We ran r2SCAN+rVV10 on HfGeTe4 (Cmc21) and found that its mean electron effective mass is 0.41 m_e.

We ran r2SCAN+rVV10 on SrPa2Se6 (P-31m) and found that its mean electron effective mass is 11.00 m_e.

When ScGaI4 (scandium gallium iodide) (C2/m) is calculated with r2SCAN+rVV10, the mean electron effective mass is 1.40 m_e.

We ran r2SCAN+rVV10 on K3PmHo2Se6 (C2/m) and found that its mean electron effective mass is 0.52 m_e.

When BaMoO6Sb (P312) is calculated with r2SCAN+U, the mean electron effective mass is 9.80 m_e.

We ran r2SCAN+rVV10 on Rb2SrThS4 (rubidium strontium thorium sulfide) (P2/m) and found that its mean electron effective mass is 0.79 m_e.

We ran r2SCAN on KPdCr2O8 (potassium palladium chromium oxide) (P-3) and found that its mean electron effective mass is 5.50 m_e.

When Cu6TaVTe8 (P-4m2) is calculated with r2SCAN+rVV10, the mean electron effective mass is 1.40 m_e.

When Cs3NaAg2H6 (P-3m1) is calculated with r2SCAN, the mean electron effective mass is 1.50 m_e.

We ran r2SCAN+U on ZnMnF4 (zinc manganese fluoride) (Cc) and found that its mean electron effective mass is 0.49 m_e.

We ran r2SCAN on Na3Np2MoN6 (sodium neptunium molybdenum nitride) (C2/m) and found that its mean electron effective mass is 0.48 m_e.

We ran r2SCAN+U on CaMn2MoO12Ra4 (R3m) and found that its mean electron effective mass is 7.20 m_e.

We ran r2SCAN+rVV10 on C8H18N3S3V (P2_1) and found that its mean electron effective mass is 17.00 m_e.

We ran r2SCAN+U on CoGeLi4O6 (C2) and found that its mean electron effective mass is 15.00 m_e.

When Cs2Cd3SiAs4 (C222) is calculated with r2SCAN+rVV10, the mean electron effective mass is 0.22 m_e.

When CeIrH6 (R-3m) is calculated with r2SCAN, the mean electron effective mass is 19.00 m_e.